First-principles data

r2SCAN on HSE06 geometries predicts that a S-on-O substitution in α-quartz germanium oxide (P3<sub>1</sub>21, #152) (charge +1, spin 1/2, about C1 symmetry, nucleus: Ge with 3 O at 1.72 Å and 1 S at 2.26 Å, 2.26 Å from the atom with the most spin, mean of 2 alike) (remark: a lower, rearranged state exists) has an e²qQ/h of ⁷³Ge of -44.6 MHz and a Voronoi atomic spin population ρ of -0.005 electrons.